Simulation summary

When a neutral Nb_Ga center in Nb2GaN in No. 194 (32-site supercell) is calculated with PBEsol, the average outward movement of the atoms coordinating the defect site is 0.024 angstrom and the displacement d_max of the most displaced host atom is 0.093 angstrom.

When a (110)-oriented surface of Fe4CoPd2Ni in No. 99 (thickness t = 5.6 Å) is calculated with r2SCAN, the work function φ is 4.6 eV.

We ran r2SCAN on a neutral Va_Zn center (site 1 of 3) in HgZn5Te6 in No. 146 (24-atom supercell, referenced to the pure elements) and found that its E_form is 2.6 eV.

We ran MVS on MgTl2SiTe2Se2 in No. 5 and found that its theoretical band gap is 1.1 eV.

We ran r2SCAN+rVV10+SOC on a (010)-oriented surface of Mg5CdS6 in No. 12 (thickness t = 5.5 Å) and found that its E_vac − E_CBM is 3.8 eV.

When a (110)-oriented surface of SrSn2Te3 in No. 26 (thickness t = 12.1 Å) is calculated with HSE06, the theoretical lowest direct band-gap energy E_dir is 1.495 eV.

We ran HSE06 on In8P5As3 in No. 8 and found that its theoretical largest spacing between adjacent energy levels near the Fermi level is 0.961 eV and its theoretical ε(lowest unoccupied) − ε(highest occupied) is 0.961 eV.

We ran r2SCAN on VNi2Si3 in P-4m2 and found that its unit-cell edge length a is 3.784 angstrom, its cell length c is 5.533 angstrom, its calculated density is 5.293 g/cm3, its average nearest-neighbor distance ⟨d_NN⟩ is 2.337 angstrom and its average distance from Ni to its 8 nearest neighbors is 2.344 angstrom.

When Ru4Ni in No. 71 is calculated with optB86b-vdW, the theoretical band gap is 0.0 eV.

When a neutral Pd_Ru center in Zr4RuPd in No. 123 (24-atom supercell, referenced to the pure elements) is calculated with HSE06 (remark: doubtful: it includes the strain energy of another functional's geometry), the E_form is 0.0 eV.

When an atomically thin sheet of Ge2Te3 in No. 162 (4 ML) is calculated with r2SCAN+rVV10, the cleavage energy E_cl is 0.3 J m⁻².

We ran SOGGA on Au substituting for Pt (site 3 of 3) in Y2TaPt4Ge3 in C222 (1 in 12) and found that its near-Fermi-level density of states (DOS, window half-width ≈ 0.4 eV) is 0.569 states/eV per atom.

When a Ga_Cd center in Rb2SrCdAs2 in No. 115 (1 in every 4 substituted) is calculated with HSE06 (remark: doubtful: it includes the strain energy of another functional's geometry), the substitution energy is 0.9 eV.

We ran rVV10 on an atomically thin sheet of PdCuBr6 in No. 12 (2 ML) and found that its cleavage energy E_cl is 0.4 J m⁻².

We ran WC on a (101)-oriented surface of TaNb4Mn5 in No. 123 (thickness t = 11.9 Å) and found that its near-Fermi-level density of states (DOS, window half-width ≈ 0.2 eV) is 0.791 states/eV per atom.

When a neutral K interstitial in KAgZrF6 in P312 (27-atom cell) is calculated with r2SCAN+rVV10, the net μ_spin per cell is 1 μB and the maximum local spin moment is 0.210 μB.

We ran PBEsol on a F_O center in Cs2RbOCl in No. 63 (1 in every 6 substituted) (remark: doubtful: the moment doesn't fit the electron count, so bands are partly filled on this k-mesh) and found that its theoretical largest spacing between adjacent energy levels near the Fermi level is 0.989 eV and its theoretical ε(lowest unoccupied) − ε(highest occupied) is 0.000 eV.

When an atomically thin sheet of 1T-Ta2CS2 in No. 164 (number of layers: 1) is calculated with LDA, the near-Fermi-level density of states (DOS, window half-width ≈ 0.2 eV) is 0.291 states/eV per atom.

We ran r2SCAN+SOC on Ta4GaTeSe3S4 in No. 160 and found that its near-Fermi-level density of states (DOS, window half-width ≈ 0.4 eV) is 0.295 states/eV per atom.

When a neutral Cu_i center in Sn5Ge7 in No. 156 (36-site supercell) is calculated with PBEsol, the theoretical ε(lowest unoccupied) − ε(highest occupied) is 0.000 eV.

We ran r2SCAN on a Ru_Ge center in inverse Heusler Fe2CoGe (1 in every 8 substituted) and found that its substitution energy is 0.7 eV.

We ran r2SCAN+rVV10 on a Hf_Lu center in LaLuO3 in No. 62 (1 in every 8 substituted) and found that its net μ_spin per cell is 1 μB and its maximum local spin moment is 0.234 μB.

We ran HSEsol on an atomically thin sheet of 12H-CdI2 in No. 164 (number of layers: 1) and found that its E_vac − E_CBM is 3.6 eV.

When a (10-11)-oriented surface of MgZn2N2 in No. 164 (thickness t = 5.1 Å) is calculated with PBEsol, the surface energy is 1.1 J m⁻².

When RuPt4 in No. 87 is calculated with PBEsol, the near-Fermi-level density of states (DOS, window half-width ≈ 0.4 eV) is 1.330 states/eV per atom.

When Ni2Cu2AlIn2 in No. 38 is calculated with HSE06 (remark: doubtful: it includes the strain energy of another functional's geometry), the Ni2Cu2Al3–Ni2Cu2In3 mixing energy (I4mm endmembers as reference) is 43.44 meV/atom.

When NaBi2NbO6 in No. 14 is calculated with HSE06, the average volume per atom is 14 A^3/atom.

When CuSn2 in No. 225 is calculated with HSE06 (remark: doubtful), the near-Fermi-level density of states (DOS, window half-width ≈ 0.4 eV) is 0.469 states/eV per atom.

When BiPTe3 in No. 12 is calculated with rev-vdW-DF2, the formation energy per atom is 0.0 eV per atom.

When the (110) surface of BaCuMnSe3 in Cmcm (7.6 Å film) is calculated with MACE-MPA-0 (machine-learned potential), the surface energy is 0.3 J m⁻².

When Ba2IrCuO6 in No. 87 is calculated with LDA (remark: doubtful), the magnetic moment is 0.0 μ_B/atom.

We ran HSE06 on a (010)-oriented surface of CsAgS3 in No. 15 (thickness t = 12.9 Å) and found that its E_vac − E_CBM is 3.0 eV.